Compound  Space group  System  Theory  Remark  Isotropic hyperfine coupling A_iso of the ⁷³Ge nucleus [MHz]  ⁷³Ge axial hyperfine parameter b (defined by A∥ = a + 2b) [MHz]
diamond-cubic Ge  Fd-3m  Bi on Ge's site next to a vacancy of Ge, at the measured lattice, charge -2, spin 1/2, about Cs symmetry, nucleus: Ge with 4 Ge at 2.45 to 2.46 Å, 4.24 Å from the atom with the most spin, mean of 2 alike  DFT-HSE06  probably depends on the cell's size; sensitive to the k-mesh; the isotropic part lacks core polarization  -3.28  -1.12